At the PET-OMAD-S (machine-learned potential) level, Au2AgZn (Pm, No. 6) shows a G_H of 24.52 GPa, a Hill-averaged Young's modulus of 69.37 GPa, a Poisson's ratio (Voigt–Reuss–Hill average) of 0.415, a polycrystalline longitudinal sound velocity of 3.393 km s⁻¹, a polycrystalline transverse sound velocity of 1.296 km s⁻¹ and a Θ_D (elastic) of 173.2 K.
At the optB88-vdW level, Hf4Sb3AsBi4 (I4mm, No. 107) shows an electronic DOS in a window of about ±0.4 eV centered on the Fermi energy of 0.346 states/eV per atom and an E_mix (ref. HfAsBi and HfSbBi, both P4/nmm) of 18.43 meV per atom.